DFT results

## Zn9Pd2Ca3 (Immm)
r2SCAN results
density: 6.09 g/cm³
energy above competing phases: 20 meV/atom
cohesive energy: 2.38 eV/atom
states at Fermi level: 0.40 per eV per atom

## MoSe (P63/m)
r²SCAN+rVV10 results
density: 6.39 g/cm³
cohesive energy: 4.82 eV/atom
states at Fermi level: 0.537 per eV per atom

## AuFr (Pm-3m)
r2SCAN results
density: 8.52 g/cm³
energy above competing phases: 8 meV/atom

## W12Sc5Li3Si16 (P1)
PBEsol results
density: 8.87 g/cm³
energy above competing phases: 47 meV/atom
states at Fermi level: 0.31 per eV per atom

## AgSbSe (P21/c)
r2SCAN results
density: 6.70 g/cm³
energy above competing phases: 62 meV/atom
cohesive energy: 2.75 eV/atom
states at Fermi level: 0.03 per eV per atom

## NbKSe2 (R3m)
r²SCAN+rVV10 results
density: 5.34 g/cm³
energy above competing phases: 8 meV/atom
cohesive energy: 4.47 eV/atom

## ZnPdNa (I4/mmm)
r2SCAN results
density: 5.46 g/cm³
energy above competing phases: 150 meV/atom
cohesive energy: 2.46 eV/atom
states at Fermi level: 0.36 per eV per atom

## V2Cu5O10 (P-3m1)
r²SCAN+U results
density: 3.24 g/cm³
energy above competing phases: 38 meV/atom
observed: V2Cu5O10 (stoiberite, P21/c): density = 5 g/cm³